Calculated properties

Crystal & Space group & Case & Theory & Remark & Total magnetic moment per cell [μ_B] & Largest atomic spin magnetic moment [μ_B] \\
\hline
In$_{2}$GaAlN$_{4}$ & Amm2, #38 & neutral vacant aluminum site, 32-atom cell & PBEsol & doubtful: the cell, or its vacuum, may be too small for this result & 0.996 & 0.225 \\
ScAgP2O7 & C2 & neutral Cu interstitial, 33-atom cell & Hartree-Fock & doubtful: a missing or small moment may come from starting with too little spin, or none & 0.000 & 0.044 \\
MnSbS$_{2}$Cl & Pnma, #62 & sulfur-site phosphorus (5-fold site), 1 in 16 & LDA & not the ground state & 39 & 4.687 \\
CdAs$_{2}$ & I4$_{1}$22, #98 & arsenic-site indium, 1 in 16 & r2SCAN & doubtful & 0.000 & 0.000 \\
WMo3S6Te2 & P3m1 & Fe substituting for Mo (site 3 of 3), 16.7% Fe & r2SCAN & - & 2.041 & 2.406 \\
NaH$_{3}$PNO$_{3}$ & P6$_{3}$, #173 & sodium-site cadmium, 1 in 6 & vdW-DF2 & - & 0.998 & 0.368 \\
NaSrGaF$_{6}$ & P312, #149 & fluorine-site oxygen, 16.7% O & SCAN & - & 1 & 0.544 \\
In$_{2}$Ti$_{2}$O$_{7}$ & C2/m, #12 & oxygen-site phosphorus (2-fold site), 1 in 21 & SOGGA11 & - & 1 & 0.325 \\
KBrF$_{4}$ & I4/mcm, #140 & neutral vacant fluorine site, 24-atom cell & LDA & - & 1 & 0.406 \\
Mn₂K₂RbF₇ & I4/mmm & Ga_Mn defect, 1 in 4 & SCAN+rVV10 & not the ground state; doubtful: the moment doesn't fit the electron count, so bands are partly filled on this k-mesh & 15.88 & 4.611 \\
Hf$_{3}$RhCo$_{2}$ & P4/mmm, #123 & cobalt-site iron, 1 in 8 & MVS & doubtful & 9.222 & 1.616 \\
GaSF & - & gallium-site germanium in a sheet, 1 in 12 & BLYP & - & 1 & 0.242 \\